Simulation summary

Si (elemental silicon), Be substitutional, q = -2, defect density 1×10²⁰ cm⁻³, RTA at 300 K, without phonon-carrier scattering
functional: r²SCAN + T-matrix and Boltzmann transport
remark: this method missed its lab check on dopants that give free carriers
frequency below which phonons carry 50% of the heat: 2.4 THz
phonon MFP Λ at κ$_{cum}$/κ$_L$ = 50%: 630 nm

Pca2₁ HfO$_2$ with 6.25% Er on cation sites, compensated by vacancies on 1.56% of O sites, (001) epitaxial film, -2% biaxial strain, alloy modeled by one Hf$_{30}$Er$_2$O$_{63}$ SQS
functional: DFT-LDA
remark: not checked against measurements
lattice parameter a: 5.089 angstrom
b-axis lattice parameter: 4.891 angstrom
cell parameter c: 5.098 angstrom